Simulation summary

We ran r2SCAN+D3(BJ)-ATM+SOC on a PtLa$_{2}$As$_{2}$(10$\bar{1}$0) slab [P6$_{3}$/mmc] (3.8 Å film) (remark: doubtful: it includes the strain energy of another functional's geometry) and found that its surface energy γ is 1.31 J/m2.

We ran r²SCAN on the (100) surface of RuIr2Co [I4/mmm] (7.5 Å film) (remark: doubtful: it includes the strain energy of another functional's geometry) and found that its surface energy γ is 2.98 J/m2.

We ran LDA on a Zn$_{2}$ZrSc(010) slab [Cmcm] (14.0 Å film) (remark: doubtful: it includes the strain energy of another functional's geometry) and found that its surface energy γ is 1.70 J/m2.

We ran MS-B86bl on a Zr$_{3}$Mg(100) slab [Pmmn] (10.3 Å film) and found that its surface energy γ is 1.46 J/m2.

We ran LDA on an AlCuRhSc(110) slab [F$\bar{4}$3m] (10.9 Å film) (remark: doubtful: it includes the strain energy of another functional's geometry) and found that its surface energy γ is 1.63 J/m2.

We ran r²SCAN on a CuCo$_{6}$Ti$_{5}$(001) slab [Immm] (6.0 Å film) and found that its surface energy γ is 2.41 J/m2.

We ran MACE-MPA-0 (machine-learned potential) on the (11-20) surface of AcScTeO6 [P312] (5.4 Å film) and found that its surface energy γ is 0.97 J/m2.

We ran r²SCAN on a rutile-type silicon(IV) oxide(100) slab (6.3 Å film) and found that its surface energy γ is 1.37 J/m2. Experimentally, SiO2 (phase not stated) has a mean surface energy of 0.3 J/m².

When a CuScY(110) slab [I4mm] (11.7 Å film) is calculated with r²SCAN, the surface energy γ is 1.12 J/m2.

We ran HSE06 on an ordered In$_{0.4}$Ga$_{0.6}$As$_{0.2}$Sb$_{0.8}$(100) slab [Imm2] (8.7 Å film) (remark: doubtful: it includes the strain energy of another functional's geometry) and found that its surface energy γ is 0.45 J/m2.

We ran LDA on the (110) surface of MnFeAl2 [Fm-3m] (8.2 Å film) (remark: doubtful: it includes the strain energy of another functional's geometry) and found that its surface energy γ is 2.20 J/m2.

When an ordered W$_{0.5}$Mo$_{0.5}$Ge$_{2}$(010) slab [Cmmm] (8.2 Å film) is calculated with r²SCAN, the surface energy γ is 1.56 J/m2.

When the (101) surface of delta′-Ti2N [I41/amd] (3.7 Å film) is calculated with HISS (remark: doubtful: it includes the strain energy of another functional's geometry), the surface energy γ is 2.63 J/m2.

When an AlIrTiMg(110) slab [F$\bar{4}$3m] (8.8 Å film) is calculated with PBEsol, the surface energy γ is 1.89 J/m2.

When the (010) surface of Rb2P2MnS6 [P21/c] (18.3 Å film) is calculated with MACE-MPA-0 (machine-learned potential), the surface energy γ is 0.14 J/m2.

When the (110) surface of lead(II) zirconate (PbZrO$_{3}$) [P2$_{1}$/c] (8.7 Å film) is calculated with HSE06, the surface energy γ is 0.77 J/m2.

When the (100) surface of BaSrGe3 [Cmcm] (9.7 Å film) is calculated with PET-OMAD-S (machine-learned potential), the surface energy γ is 0.66 J/m2.

When a LaCa$_{2}$N$_{2}$(11$\bar{2}$0) slab [R$\bar{3}$m] (7.4 Å film) is calculated with r²SCAN, the surface energy γ is 0.85 J/m2.

When the (10-10) surface of Ag2V3S6Se [P-62m] (9.4 Å film) is calculated with r²SCAN (remark: doubtful), the surface energy γ is 0.93 J/m2.

When the (100) surface of V3Ru4Ni [I4/mmm] (10.5 Å film) is calculated with r²SCAN, the surface energy γ is 2.73 J/m2.

When an In$_{2}$AuPd(110) slab [Fm$\bar{3}$m] (7.0 Å film) is calculated with r2SCAN+rVV10, the surface energy γ is 0.83 J/m2.

When a CuScOS(11$\bar{2}$0) slab [R$\bar{3}$m] (7.2 Å film) is calculated with r2SCAN+rVV10, the surface energy γ is 1.03 J/m2.

We ran TM on a FePSe(001) slab [P2$_{1}$/c] (5.3 Å film) (remark: doubtful: it includes the strain energy of another functional's geometry) and found that its surface energy γ is 1.01 J/m2.

When an Ag$_{3}$KTe$_{2}$(110) slab [C2/m] (8.6 Å film) is calculated with PBEsol, the surface energy γ is 0.30 J/m2.